DFT results

## YVRu₂ (Fm3̄m)
DFT-r2SCAN results
heat of formation: -0.15 eV/atom

## Gd2Pd2O7 (Fd-3m), (110) surface
DFT-r2SCAN results
valence band maximum below the vacuum level: 5.56 eV

## Lu₂TaS₆ (P3̄1m)
r²SCAN+D4 results
heat of formation: -1.59 eV/atom

## α-niobium(IV) oxide (I4₁/a)
DD-r²SCANH with spin-orbit coupling results
offset of the lowest direct gap above the band gap computed with DD-r²SCANH: 0.11 eV

## Ba₃HfO₅ (011) surface (Amm2)
DFT-r2SCAN results
surface formation energy: 0.91 J m⁻²

## Ra₄Bi₃ (I4̄3d)
r²SCAN+rVV10 results
average volume per atom: 46.2 Å³ per atom

## Ag₃VO₄ (silver orthovanadate) (P4̄3n)
r²SCAN+U results
heat of formation: -1.18 eV/atom

## Mg₃CoO₄ (I4̄3m)
r²SCAN+U results
G: 118 GPa
Young's modulus: 289 GPa

## Cd₃SiO₅ (cadmium oxyorthosilicate) (P4/nmm)
DFT-r2SCAN results
heat of formation: -1.89 eV/atom

## Os2FeSb (Fm-3m), (311) surface
DFT-r2SCAN results
E_vac − EF: 4.63 eV

## LiNi₅Sn₃ (P6₃/mcm)
DFT-r2SCAN results
density ρ: 8.64 g/cm³
energy relative to competing phases: 86 meV/atom
cohesive energy Ec: 3.99 eV/atom
density of states at the Fermi level: 0.50 per eV per atom

## U₃Rh₄P₄ (Immm)
DFT-r2SCAN results
net magnetization: 0.00 μB per atom